[ωB97M-V//ωB97X-D3(BJ)] dipolar dissociation (DD) channel e⁻ + SiFClBr → F⁻ + [SiClBr]⁺ + e⁻ (gas phase) (remark: not checked against measurements): thermodynamic threshold energy at 0 K = 10.59 eV